CdI2-type ZrSe$_2$ by DFT (r2SCAN) => volume 26.9 Å³ per atom
Bi$_2$HgTiO$_6$ (R3, rhombohedral) by hybrid DFT (HSE06) => calculated least direct gap 3.45 eV, density 8.69 g/cm³, energy above competing phases 70 meV/atom
BaSrF4 (I41/amd) by DFT (r2SCAN) => net moment 0.00 μB per atom
WAlB (Cmcm, orthorhombic) by DFT-PBE => volume 11.7 Å³ per atom